First-principles data

We ran r2SCAN on rhombohedral W₂ZrHf₃N₆ (space group R3) and found that its DOS near EF (about ±0.4 eV) is 0.370 states/eV per atom.
When the (100) tetragonal Al₄CuIr surface (space group I422) (6.1-Å-thick slab) is calculated with PBE, the vacuum work function is 4.33 eV.
We ran PBE on Si2GeSn (space group P3m1) and found that its E_f is 0.14 eV per atom.
We ran r2SCAN on an ultrathin sheet of β-hafnium nitride iodide (3-layer slab) and found that its ionisation energy is 5.23 eV.
When neutral V_Bi (site 6 of 6) in trigonal Bi₃TeSe₂ (space group P3m1) (simulation box of 36 atoms) is calculated with rev-vdW-DF2, the average outward displacement of the defect's nearest neighbors is 0.097 angstrom and the largest displacement of a host atom is 0.173 angstrom.
When an ultrathin sheet of monoclinic ZnMgCl₄ (space group C2/m) (2-layer slab) is calculated with PBE+D3(BJ), the mean nearest-neighbour (NN) spacing is 2.481 angstrom, the out-of-plane distance between the outermost atoms is 8.662 angstrom and the mean interlayer distance is 5.891 angstrom.
We ran LDA on cubic ZnMn₃S₄ (space group Pm3̄m) and found that its E_f is -0.44 eV per atom.
We ran PBEsol on the (010) 2-manganese tetraphosphide surface (10.7-Å-thick slab) (remark: doubtful) and found that its vacuum work function is 5.22 eV.
We ran PBE on the (001) C49 titanium disilicide surface (space group Cmcm) (5.4-Å-thick slab) and found that its E_surf is 1.70 J/m^2.
When rhombohedral CrTiC₂ (space group R3̄m) is calculated with PBE (remark: doubtful), the cell volume per atom is 9.2 A^3/atom.
When Sb4Se3STe2 (space group Pm) is calculated with PET-MAD-S 1.6+D3(BJ) (machine-learned potential), the cell volume per atom is 28.4 A^3/atom.
When an ultrathin sheet of HgSbS₃ is calculated with PBEsol, the average electron effective mass is 0.35 m_e.
When rhombohedral lanthanum aluminate (space group R3̄c) is calculated with BLYP (remark: doubtful: it includes the strain energy of another functional's geometry), the E_f is -3.36 eV per atom. Experimentally, LaAlO3 (R-3c) has a formation enthalpy of -1801.6 kJ/mol, or -3.7345 eV/atom (perovskite, 298 K).
When an ultrathin sheet of monoclinic SO₆I₂ (space group C2/c) (2-layer slab) is calculated with r2SCAN+D4, the EA is 5.32 eV.
We ran PBEsol on Pb_Ga in rhombohedral GaTlPAs (space group R3m) (x_Pb = 25%) and found that its a is 4.207 angstrom, its cell parameter along the c axis is 20.59 angstrom, its mean dopant–neighbour distance over the 4 closest atoms is 2.704 angstrom and its change in average atomic volume is 5.894 %.
We ran PBEsol on neutral Si_W in orthorhombic MoW₂Si₆ (space group Fmmm) (vs. pure elements, 27 atoms/cell) and found that its formation enthalpy is 4.48 eV.
We ran PBE on the (110) tetragonal MoGeSi surface (space group I4mm) (11.5-Å-thick slab) and found that its DOS near EF (about ±0.2 eV) is 0.536 states/eV per atom.
When monoclinic Pt₃Ge (space group C2/m) is calculated with PBEsol, the a is 7.828 angstrom, the lattice parameter b is 7.819 angstrom, the cell parameter along the c axis is 5.482 angstrom, the theoretical density is 18.11 g/cm³, the mean nearest-neighbour (NN) spacing is 2.498 angstrom and the β angle of the conventional unit cell is 134.0 °.
We ran PBEsol on a sheet of BiSb3Se2Te4 and found that its ionisation energy is 5.05 eV.
When Bi_Se (site 4 of 7) in a sheet of Pt₄Se₇Te (1 out of 14) is calculated with PBE (remark: doubtful), the vacuum work function is 4.89 eV.
We ran HSE06@PBE on the (112̄0) trigonal AlGa₂P₃ surface (space group P3m1) (5.8-Å-thick slab) and found that its ionisation energy is 6.00 eV.
When cubic FeAl₃Co₄ (space group Im3̄m) is calculated with EAM (force field), the cell volume per atom is 12.5 A^3/atom.
We ran r2SCAN+D4 on monoclinic BiSbTe₃ (space group P2/m) (remark: doubtful: it includes the strain energy of another functional's geometry) and found that its E_f is -0.19 eV per atom.
We ran PBE on a (0001)-oriented slab of magnesium titanate (roughly 9 Å in thickness, outermost Mg sites occupied by Ge) and found that its ionisation energy is 6.09 eV.
We ran PBE+D3 on the (100) surface of rutile SnO2 (space group P42/mnm) (11.9 Å film) and found that its E_surf is 1.34 J/m^2.
We ran RPBE on the (001) monoclinic PdPtGeSi surface (space group P2₁/m) (6.1-Å-thick slab) and found that its vacuum work function is 4.23 eV.
When Se_Te in trigonal Pb₃S₂Te (space group P3̄m1) (1 out of 4) is calculated with HSE06, the calculated largest gap near EF is 0.704 eV and the calculated HOMO-LUMO gap is 0.704 eV.
We ran HSE06@PBE on antifluorite lithium selenide (space group Fm3̄m) and found that its calculated direct gap Eg,dir is 4.352 eV.
We ran PBE+D3(BJ) on neutral Tiᵢ in monoclinic PtTiSe₂Te₂ (space group Pm) (simulation box of 24 atoms) and found that its largest displacement of a host atom is 2.967 angstrom.
We ran r2SCAN+rVV10 on the (010) monoclinic PbLiOI surface (space group C2/m) (10.1-Å-thick slab) (remark: doubtful: it includes the strain energy of another functional's geometry) and found that its E_surf is 0.33 J/m^2.
When In_Pd (site 2 of 3) in orthorhombic PtPdS₂ (space group Pmm2) (1 out of 6) is calculated with PBE, the a is 3.534 angstrom, the lattice parameter b is 6.206 angstrom, the cell parameter along the c axis is 10.80 angstrom, the mean dopant–neighbour distance over the 4 closest atoms is 2.620 angstrom and the change in average atomic volume is 3.092 %.
When triclinic In₃AlSe₄ (space group P1) is calculated with r2SCAN+D3(BJ), the cell volume per atom is 26.5 A^3/atom.